Calculated properties

ZrTaW2N4 (R-3m, rhombohedral); PET-OMAD-S (machine-learned potential); ΔH_f -0.75 eV per atom
Ag2ZnSiSe4 (P-3m1, trigonal); LDA (remark: doubtful: it includes the strain energy of another functional's geometry); ΔH_f -0.06 eV per atom
TiNbRu4 (F-43m); PBEsol; ΔH_f -0.08 eV per atom
La2FeO4 (I4/mmm, tetragonal); PBEsol; ΔH_f -2.71 eV per atom
orthorhombic osmium diboride; PBEsol (remark: doubtful: it includes the strain energy of another functional's geometry); ΔH_f -0.23 eV per atom
TaNbV2O10 (P4, tetragonal); PBE (remark: doubtful: it includes the strain energy of another functional's geometry); ΔH_f -2.59 eV per atom
BeLa2P2Te (P-6m2, hexagonal); PBE; ΔH_f -1.00 eV per atom
Pt2CoNi (I-4m2); PET-OMat-S (machine-learned potential); ΔH_f -0.07 eV per atom